DFT results

crystal	space group	case	method	remark	result
amorphous multicomponent oxide with In, Ga and Zn cations in a mole ratio of 2:1:1	-	O atom (bonded to 4 In; 2.79 Å from the defect) at interstitial H (charge -1; as H on metal; nearest metals In at 1.7 Å, Zn at 2.3 Å, Ga at 3.0 Å, In at 3.4 Å and In at 3.4 Å)	LAK on r2SCAN geometries	such values missed their lab check; a learned potential made the glass; usually not the lowest form at this charge	¹⁷O quadrupole coupling C_Q (eQV_zz/h) -1.94 MHz
polar Pca2₁ ZrO2 with cation-site fractions of 3.12% La and 3.12% Ta	-	stress-free, one Zr30LaTaO64 SQS, homogeneous ferroelectric reversal, oxygen shifting across the cation planes via the Pbcm phase	r2SCAN	not checked against measurements	ferroelectric switching barrier 139.0 meV per formula unit; energy of the polarization-reversed state with respect to the starting state, for a fixed dopant arrangement 0.3 meV per formula unit; c-axis spontaneous polarization, half the polarization change on switching 68.4 μC/cm2
amorphous Al2O3 with 7.2×10¹⁴ OH/cm²	-	MoCl5 adsorbed on a full inhibitor layer of acetic acid (bound by AcOH + OH* → C2H3O2* + H2O; 5.4 per nm²), surface cell area 1.11 nm²	HSE06-D3(BJ)//r2SCAN+rVV10	not checked against measurements; one patch of a glass that a learned potential made; the reference layer relaxed to a lower form; the slab has a lower form	adsorption energy for molecular (undissociated) adsorption, negative if favorable -1.22 eV
amorphous multicomponent oxide with In, Ga and Zn cations in a mole ratio of 10:1:1	-	In atom (bonded to 5 O; to 4 O without the defect; 3.21 Å from the defect) at an O vacancy holding one H (charge +1; as H on metal; the missing O was bonded to 3 In; nearest metals In at 1.8 Å, In at 2.2 Å, In at 2.3 Å, In at 3.2 Å and In at 3.6 Å)	HSE06 on r2SCAN geometries	such values missed their lab check, which had only other elements; a learned potential made the glass	¹¹⁵In C_Q 245 MHz
clean Ru(0001) surface	-	C atom (bonded to 3 H and Al, and to Ru of the surface; C-Al 2.11 Å, C-surface Ru 2.34 Å) of intact adsorbed AlMe3, coverage 0.99 × 10¹⁴ cm⁻²	r2SCAN ΔSCF on r2SCAN+rVV10 geometries	not checked against measurements; at best metastable, as a reacted form is lower	C 1s XPS chemical shift vs. gas-phase Al(CH3)3 (its C bonded to 3 H and Al), corrected by adding the work function of the surface without the adsorbate -0.42 eV; initial-state part of the C 1s shift (relative to C bonded to 3 H and Al in gaseous AlMe3, after adding the adsorbate-free surface's work function) 2.50 eV; final-state (screening) part of the C 1s shift (relative to C bonded to 3 H and Al in gaseous AlMe3, after adding the adsorbate-free surface's work function) -2.92 eV
calcium–rhenium neutral-atom pair in isolation	-	lowest state found, E(AB) − E(A) − E(B)	scalar-relativistic LDA	not checked against measurements	interatomic potential at 0.7 Å 626.7 eV; interatomic potential at 0.8 Å 368.2 eV; interatomic potential at 0.9 Å 220.8 eV
densified amorphous SiO2	-	one Ar atom, at one cell's lowest site, centred 2.99 Å from the nearest atom of the undisturbed glass, closest contact Ar to O 3.03 Å	r2SCAN on r2SCAN+rVV10 geometries	not checked against measurements; the glass is a bond-switching model	gas insertion energy E_ins (w.r.t. the free gas, negative for binding) 0.09 eV
Si(100)-(2×1), with one F on each dimer atom	-	etch step (*Ge)2SiF2 + HF(g) → (*Ge)SiF3 + *GeH (HF breaking the Si-Ge back bond; once the site has reacted with 1 F2; Ge in place of three of the site's Si neighbours), 1.18 nm² cell	r2SCAN+rVV10	not checked against measurements	E_ads before reaction (negative = bound) -0.37 eV; reaction energy with the separated reactants as the zero of energy -1.13 eV
reaction CH3C(CH2)CH2* → tmm* + H* on Al-terminated θ-CuAl2(001)	-	tmm: trimethylenemethane	harmonic transition-state theory on rev-vdW-DF2	this method missed its lab check on barriers	log10 k_fwd (s⁻¹) at 200 °C 3.6; log10 k_fwd (s⁻¹) at 300 °C 5.3; log10 k_fwd (s⁻¹) at 400 °C 6.6; log10 of the backward rate constant in site⁻¹ s⁻¹ at 300 °C and unit coverages 2.7
gas-phase reaction BCl2(OPh) → BCl2 + OPh	-	-	a collision-limit estimate on CCSD(T)//PBE0-D3(BJ)	not checked against measurements	log10(k∞,max/s⁻¹) at 200 °C -33.8; log10(k∞,max/s⁻¹) at 300 °C -24.5; log10(k∞,max/s⁻¹) at 400 °C -17.9
magnesium segregated at the Cu(111)∥Ti(0001) coincidence interface	-	0.66 nm² of interface per solute atom, supercell with 4:3 surface cells, rotation angle 30°, in-plane strains in Ti of -0.6% and -0.6%	PBEsol	not checked against measurements; an idealized interface, with no sites tried inside the Ti	lowest segregation energy, referenced to a substitutional site in bulk Cu (negative values favour segregation) -0.03 eV
a-Si3N4 with 4.3×10¹⁴ cm⁻² NH2 and 4.3×10¹⁴ cm⁻² NH versus a-SiO2 with 4.1×10¹⁴ cm⁻² OH	-	initial uptake of tetrakis(ethylmethylamido)hafnium with no inhibitor, 10 Pa precursor partial pressure	transition-state theory on ωB97M-V//r2SCAN+rVV10 (no better than guessing on published processes)	r2SCAN+rVV10 missed its lab check on sticking probabilities; first steps on ideal surfaces, not a film's selectivity; one patch of a glass that a learned potential made; the slab has a lower form; this approach missed its lab check on selectivity; uptake on SiO2 may be too high	log10 of the uptake rate ratio of Si3N4 to SiO2 at 150 °C -0.1; log10 of the uptake rate ratio of Si3N4 to SiO2 at 250 °C -1.3; log10 of the uptake rate ratio of Si3N4 to SiO2 at 350 °C -2.5
C15 Al2Sc	Fd-3m	r²SCAN geometry	LAK + Boltzmann transport with a constant mean free path	the same calculation in r2SCAN missed its lab check	low-field Hall coefficient R_0 at T = 295 K 3.02 ×10⁻¹⁰ m³/C
amorphous multicomponent oxide with In, Ga and Zn cations in a mole ratio of 1:3:6	-	Zn atom (bonded to 4 O; 3.71 Å from the defect) at an O vacancy (charge +2; the missing O was bonded to 2 Ga and 2 Zn; nearest metals Zn at 2.4 Å, Ga at 2.4 Å, Zn at 2.5 Å, Ga at 3.0 Å and Zn at 3.1 Å)	r2SCAN	such values missed their lab check; a learned potential made the glass	⁶⁷Zn quadrupole coupling constant (C_Q) -12.3 MHz; EFG asymmetry parameter η 0.59
the gas-phase ion-pair formation e⁻ + Mo(NtBu)(OH) → Mo(NtBu)⁺ + OH⁻ + e⁻	-	-	PBE0-D3(BJ)//ωB97X-D3(BJ)	not checked against measurements	0 K thermochemical threshold energy 9.29 eV
clean Co(0001) surface	-	surface Co atom (bonded to 9 Co, and to P of the adsorbate; 0.1 Å above the adsorbate-free surface's top heavy atom) beside reacted PH3 (split into PH2 (on Co) and H (on Co)), coverage 1.19 × 10¹⁴ cm⁻²	RPBE ΔSCF on r2SCAN+rVV10 geometries	its lab check passed, but had no case like this; its calibration, in a metal, may not carry over; other products may be lower; about the mean of a spin-split line	Co 2p3/2 core-level binding energy relative to E_F (calibrated against one experimental peak) 778.24 eV
TS2 of aqueous Si-N scission by HF2⁻ (silicon nitride modeled as the cluster Si(OH)3-NHSi(OH)3)	-	3 further explicit waters, etchant at 1 mol/L, associative path; at this point: Si-N breaks	B3LYP-D4/C-PCM	-	silicon–nitrogen separation along the bond to the leaving group 2.393 angstrom; unsigned wavenumber of the imaginary mode 142 cm^-1
tantalum nitride	P-6m2	free-standing 0.72 nm thick (0001) film, 5 atomic planes, Ta termination on each side, ordered Cl adsorption on the top surface at 6.7 atoms nm⁻², [1-100] transport at 300 K	PBEsol + non-self-consistent spin-orbit coupling on rescaled r2SCAN geometries	not checked against measurements; a slightly lower magnetic state may exist; the adsorbed atoms are so close that they probably repel and overlap; for the clean film: functionals differ widely on its moments	ballistic conductance relative to the clean film along the same crystal direction 0.530
gaseous SiH3(NiPr2)	-	name: (diisopropylamino)silane (DIPAS)	binary-encounter-Bethe (BEB) theory on Hartree-Fock orbitals with an ωB97M-V threshold	not checked against measurements	70 eV total electron ionisation (EI) cross-section 21.9 Å²; 100 eV total electron ionisation (EI) cross-section 21.3 Å²; 200 eV total electron ionisation (EI) cross-section 16.8 Å²; 500 eV total electron ionisation (EI) cross-section 9.77 Å²; 1000 eV total electron ionisation (EI) cross-section 5.90 Å²
amorphous multicomponent oxide with In, Ga and Zn cations in a mole ratio of 4:1:1	-	O atom (bonded to 2 In and 2 Ga; 3.55 Å from the defect) at interstitial H (charge -1; as a hydroxyl; nearest metals Zn at 2.3 Å, In at 2.5 Å, In at 2.6 Å, In at 2.6 Å and In at 2.8 Å)	r2SCAN	not checked against measurements; a learned potential made the glass; it may ionize in a larger cell; metals trap two of the electrons, and in HSE06 such forms are almost never as stable as charge +1; without the cell's charged background, about 0.2 eV higher per unit of positive charge; with the core hole its sign may differ	initial-state ΔBE(O 1s) vs. the O mean in the defect-free film -0.10 eV; ΔE_B(O 1s, initial state) with respect to the same site in the defect-free cell -0.06 eV
gaseous trimethylsilane (SiHMe3)	-	C atom (bonded to 3 H and Si; one of 3 alike), molecule in isolation	r2SCAN+rVV10	-	C–H bond length 1.09 angstrom; C–Si bond length 1.87 angstrom
the intermediate in the aqueous cleavage of the Si-O bond of Si(OH)3-OB(OH)3⁻ (a cluster model of borosilicate glass) by OH⁻	-	3 further explicit waters, etchant at 1 mol/L, associative path; at this point: adduct	B3LYP-D4/C-PCM	continuum solvation is poor at so high a charge	silicon–oxygen separation along the bond to the leaving group 1.662 angstrom
beta-silicon nitride	P63/m	H in an interstitial position paired with a missing N atom, charge -3, spin 1/2, on the N site with 3 Si at a mean 1.74 Å, about Cs symmetry, nucleus: Si with 3 N at 1.83 Å and 1 Si at 2.38 Å, 2.38 Å from the atom with the most spin, mean of 2 alike	DD-PBE0 on HSE06 geometries	the isotropic part lacks core polarization	Fermi-contact hyperfine coupling a for silicon-29 -73.7 MHz; b(²⁹Si) (A∥ = a + 2b) -19.7 MHz
SiO2 on Si(001) (model 3)	-	added S atom (bonded to 2 Si at 2.12 Å with an angle of 114°; 1.9 Å into the Si from the interface) at a regular Si-Si bond with added S (charge 0; 1.5 Å into the Si from the interface) in a stack	PBEsol ΔSCF on HSE06 geometries	atoms' shifts narrowly missed their lab check; one small model of the interface	S 2p3/2 peak position in binding energy (zero at the Si VBM, one-point experimental calibration) 161.85 eV